Simulation summary

formula & symmetry & system & method & remark & result \\
\hline
NpPd2Ge2(100) surface & I4/mmm, #139 & 6.2 Å thin film & LDA & - & magnetic moment 0.85 μB per atom \\
MgAg2SiTe4 & I-42m & - & PBEsol & - & formation energy -0.22 eV per atom \\
Nb3TeCl7 & P-3m1, #164 & - & r²SCAN+rVV10 & - & computed band gap 0.88 eV \\
Cu2NiAsS4 & I-42m & - & MACE-MPA-0 (machine-learned potential) & - & lowest optical phonon at the zone centre (negative if imaginary) 77.69 cm⁻¹ \\
Pb4SnS3Se2 & Imm2 & - & EV93 & doubtful & electron effective mass 0.18 electron masses \\
BaSrZnAl & R3m, #160 & potassium atom occupying a strontium lattice site (K_Sr), sublattice concentration 1/7 & PET-MAD-S 1.6 (machine-learned potential) & - & substitution energy 0.83 eV \\
sudovikovite (PtSe2) & - & aluminum atom occupying a platinum lattice site (Al_Pt), sublattice concentration 1/9 & vdW-DF-cx & doubtful: it includes the strain energy of another functional's geometry & substitution energy -1.41 eV \\
MgCu2SiSSe3 & Cm, #8 & - & r²SCAN & - & formation energy -0.69 eV per atom \\
AsOF & P21/c, #14 & - & GW (G0W0 from r²SCAN) & - & computed widest gap near the Fermi level 6.602 eV; computed gap between filled and empty levels 6.602 eV \\
AuSn3Sb & P21/c & (001) surface, 17.8 Å film & PBEsol & - & surface energy 0.38 J/m² \\
K2Pb2Ge2O7(10-10) surface & P-3, #147 & 10.0 Å thin film & HISS & - & electron affinity 1.86 eV \\
orthorhombic TiPd martensite(100) surface & - & 13.6 Å thin film & HSE06 & - & density of states within about 0.2 eV of the Fermi level 0.760 states/eV per atom \\
VMoPt4 & Pmmm & - & r²SCAN & - & computed band gap 0.00 eV \\
Lu3NiGa2InGe2 & Amm2, #38 & - & r²SCAN & - & density of states within about 0.4 eV of the Fermi level 0.395 states/eV per atom; energy of mixing from Lu3NiGa2Ge3 and Lu3NiGa2In3 in the P-62m structure 8.784 meV/atom \\
RuSn2 & I4/mcm, #140 & - & r²SCAN & - & density of states within about 0.2 eV of the Fermi level 0.615 states/eV per atom \\
Sn4Ge6S2Te7Se & Pm, #6 & - & PBEsol & - & density 6.194 g/cm³; mean distance to the nearest neighbour 2.817 Å; lattice constant a 7.233 Å; lattice constant b 4.167 Å; lattice constant c 17.46 Å; β of the conventional cell 97.47 ° \\
MgLa2Rh4Si3 & P-4m2 & - & r²SCAN & - & lattice constant a 4.171 Å; lattice constant c 10.36 Å \\
InGaZnO4 & R3m, #160 & tungsten atom occupying a gallium lattice site (W_Ga), sublattice concentration 1/4 & r²SCAN+rVV10 & doubtful: the moment doesn't fit the electron count, so bands are partly filled on this k-mesh & net spin moment of the cell 2.11 μB; largest spin moment on one atom 1.012 μB \\
IrPd3 & I4/mmm, #139 & neutral palladium antisite on the iridium site (Pd_Ir), 32-atom supercell, Ir-rich conditions & PET-OMAD-S (machine-learned potential) & - & formation energy -0.81 eV \\
Ba2Ga3Al & Fmmm, #69 & zirconium atom occupying a barium lattice site (Zr_Ba) (next to 4 Al and 8 Ga), sublattice concentration 1/8 & HSE06 & - & density of states within about 0.4 eV of the Fermi level 0.465 states/eV per atom \\
Fe3CoPtNi3 & Fmmm, #69 & copper atom occupying a nickel lattice site (Cu_Ni) (site 1 of 3), x_Cu = 16.7% & optB88-vdW & doubtful & net spin moment of the cell 23.09 μB \\
YB6 & Pm-3m, #221 & magnesium atom occupying an yttrium lattice site (Mg_Y), sublattice concentration 1/8 & r²SCAN & - & substitution energy 2.90 eV \\
La4SnSb2 & I-42d, #122 & indium atom occupying a tin lattice site (In_Sn), sublattice concentration 1/4 & r²SCAN & - & density of states within about 0.4 eV of the Fermi level 0.850 states/eV per atom \\
CoAg4Al3 & Pmm2, #25 & iron atom occupying a cobalt lattice site (Fe_Co), sublattice concentration 1/4 & PBEsol & - & substitution energy 0.36 eV \\